First-principles data

PtSn$_{3}$Se$_{2}$S$_{6}$ (P$\bar{3}$m1), carriers: electrons, per-atom: 0.05; r²SCAN; superconducting critical temperature T$_{c}$ with 0.05 added electrons per atom in r2SCAN: 11.4 K; T$_{c}$ (anisotropic, r2SCAN, 0.05 e⁻/atom doping): 12.1 K; electron-phonon coupling strength calculated with r2SCAN for 0.05 added electrons per atom: 0.86; Allen-Dynes logarithmic average frequency ω$_{ln}$ for n-type doping of 0.05 carriers per atom, calculated with r2SCAN: 18.4 meV